Simulation summary

Calculations on Ag2ScAlSe4 (space group Pmn21, #31) with r²SCAN+rVV10 yield an electron density-of-states effective mass of 2.0 m_e, a CB effective density of states at room temperature of 7.2e+19 per cm³, an energy separation to the next conduction band of 0.00 eV, a hole mass of 1.6 m_e, a hole density-of-states effective mass of 3.1 m_e and a valence band effective density of states N_v at room temperature of 1.3e+20 per cm³. With r²SCAN, we obtain for Ca3SiO4Cl2 (space group P21/c, #14) an electron density-of-states effective mass of 0.55 m_e, a CB effective density of states at room temperature of 1e+19 per cm³, an energy separation to the next conduction band of 0.27 eV, a hole mass of 5.5 m_e, a hole density-of-states effective mass of 6.8 m_e and a valence band effective density of states N_v at room temperature of 4.5e+20 per cm³. With r²SCAN+rVV10, we obtain for RbAgZrCl6 (space group P-31c, #163) an electron density-of-states effective mass of 4.4 m_e, a CB effective density of states at room temperature of 2.3e+20 per cm³, an energy separation to the next conduction band of 0.00 eV, a hole mass of 17 m_e, a hole density-of-states effective mass of 20 m_e and a valence band effective density of states N_v at room temperature of 2.3e+21 per cm³. Calculations on Sr2NF (space group R-3m) with r²SCAN yield an electron density-of-states effective mass of 0.38 m_e, a CB effective density of states at room temperature of 5.9e+18 per cm³, an energy separation to the next conduction band of 2.83 eV, a hole mass of 6.5 m_e, a hole density-of-states effective mass of 22 m_e and a valence band effective density of states N_v at room temperature of 2.6e+21 per cm³. Calculations on SrPdIO6 (space group C2, #5) with r²SCAN yield an electron density-of-states effective mass of 8.7 m_e, a CB effective density of states at room temperature of 6.4e+20 per cm³, a ΔE to next CB (same spin) of 0.16 eV, a hole mass of 25 m_e, a hole density-of-states effective mass of 16 m_e and a valence band effective density of states N_v at room temperature of 1.5e+21 per cm³. Calculations on PmTiSbO6 (space group P-31c, #163) with r²SCAN yield an electron density-of-states effective mass of 4.0 m_e, a CB effective density of states at room temperature of 2e+20 per cm³, an energy separation to the next conduction band of 0.00 eV, a hole mass of 5.6 m_e, a hole density-of-states effective mass of 14 m_e and a valence band effective density of states N_v at room temperature of 1.2e+21 per cm³. With r²SCAN, we obtain for Ca5NbN5 (space group Cm) an electron density-of-states effective mass of 0.68 m_e, a CB effective density of states at room temperature of 1.4e+19 per cm³, an energy separation to the next conduction band of 1.18 eV, a hole mass of 4.4 m_e, a hole density-of-states effective mass of 4.3 m_e and a valence band effective density of states N_v at room temperature of 2.2e+20 per cm³. With r²SCAN+rVV10, we obtain for vanadium(V) chloride (space group P-1, #2) an electron density-of-states effective mass of 12 m_e, a CB effective density of states at room temperature of 9.8e+20 per cm³, an energy separation to the next conduction band of 0.00 eV, a hole mass of 4.2 m_e, a hole density-of-states effective mass of 6.3 m_e and a valence band effective density of states N_v at room temperature of 3.9e+20 per cm³. With r²SCAN, we obtain for SrReF6 (space group Fm-3m, #225) an electron density-of-states effective mass of 6.9 m_e, a CB effective density of states at room temperature of 4.5e+20 per cm³, a ΔE to next CB (same spin) of 0.01 eV, a hole mass of 16 m_e, a hole density-of-states effective mass of 13 m_e and a valence band effective density of states N_v at room temperature of 1.1e+21 per cm³. With r²SCAN, we obtain for ZrNb(PO4)3 (space group R3c) an electron density-of-states effective mass of 8.1 m_e, a CB effective density of states at room temperature of 5.8e+20 per cm³, an energy separation to the next conduction band of 0.00 eV, a hole mass of 5.7 m_e, a hole density-of-states effective mass of 14 m_e and a valence band effective density of states N_v at room temperature of 1.3e+21 per cm³. With r²SCAN+rVV10, we obtain for K4La3BiS8 (space group R-3m, #166) an electron density-of-states effective mass of 1.4 m_e, a CB effective density of states at room temperature of 4.1e+19 per cm³, an energy separation to the next conduction band of 0.00 eV, a hole mass of 2.1 m_e, a hole density-of-states effective mass of 8.1 m_e and a valence band effective density of states N_v at room temperature of 5.8e+20 per cm³. Calculations on TlHgPS4 (space group P21/m, #11) with r²SCAN+rVV10 yield an electron density-of-states effective mass of 0.76 m_e, a CB effective density of states at room temperature of 1.7e+19 per cm³, an energy separation to the next conduction band of 0.64 eV, a hole mass of 1.5 m_e, a hole density-of-states effective mass of 3.8 m_e and a valence band effective density of states N_v at room temperature of 1.9e+20 per cm³.